Task: estimate the LAK on r²SCAN geometries result for an O atom (bonded to 1 In, 1 Ga and 1 Zn; 2.73 Å from the defect) at an O vacancy holding two H (charge +2; as one H on metal and a hydroxyl; the missing O was bonded to 3 In and 1 Zn; nearest metals In at 1.8 Å, Zn at 2.0 Å, In at 2.4 Å, In at 2.6 Å and Ga at 3.5 Å) in InGaZnO4 in the amorphous phase (remark: such values missed their lab check; a learned potential made the glass; includes a lasting rearrangement of the glass).
Answer: nuclear quadrupole coupling constant C_Q of ¹⁷O 4.09 MHz